Simulation summary

Within DFT-LDA, Ti2SeS2Te in P3m1, No. 156 is found to have a density of states N(E) averaged over approximately EF ± 0.4 eV of 0.618 states/eV per atom and an E_mix (ref. Ti2Se3Te and Ti2S3Te, both P3m1) of -11.10 meV per atom.
Within GGA-PBEsol, a Bi_Ge center in YAl2Ge2 in P-3m1, No. 164 (sublattice concentration 1/12) is found to have a density of states N(E) averaged over approximately EF ± 0.4 eV of 0.328 states/eV per atom.
Within DFT-LDA, a N_C center (site 2 of 4) in Ti3Nb3Al2C4 in P3m1, No. 156 (25% N doping) is found to have a density of states N(E) averaged over approximately EF ± 0.4 eV of 0.305 states/eV per atom.
ScNi2Si2 in I4/mmm, No. 139 was studied in PW91, where its density of states N(E) averaged over approximately EF ± 0.4 eV equals 0.642 states/eV per atom.